Computed values

| Formula | Method | Remark | Result |
|---|---|---|---|
| interface between Nb3Au and CdS(0001) | r2SCAN | - | interface energy -0.26 J/m² |
| I41/a SrWO4(001) on P4/nmm BiOF(001) | r2SCAN+rVV10 with HSE06 band edges | - | valence offset (film less substrate) -0.43 eV |
| LaCuO2(01-12) (R-3m) on AlAs(110) (F-43m) | r2SCAN+rVV10 | - | work of separation 0.88 J/m²; shortest distance across 1.78 Å; interface dipole -1.85 eV |
| In4Te3(010) (Pnnm) deposited on CdZnTe2(100) (P-4m2) [zincblende (110)] | r2SCAN+rVV10 with HSE06 band edges | - | valence offset (film less substrate) 0.44 eV; conduction offset (film less substrate) -0.62 eV |
| Al3Sc(111) on TaN-ended TaN(11−21) (ε-TaN structure) | r2SCAN+rVV10 | - | spacing 2.11 Å |
| amorphous Hf0.9Sc0.1O1.95 on InSb | dielectric-dependent PBE0 | a learned potential made the glass; this method failed its lab check | calculated insulator gap 6.061 eV |
| Fm-3m Xe(111) on P63/mmc BN(0001) | r2SCAN+rVV10 with HSE06 band edges | - | valence offset (film less substrate) -1.32 eV; conduction offset (film less substrate) 0.13 eV |
| VN(100) (Fm-3m) on ZrO2(110) (P2_1/c) | r2SCAN+rVV10 | this method failed a lab check: work of separation | work of separation 1.56 J/m² |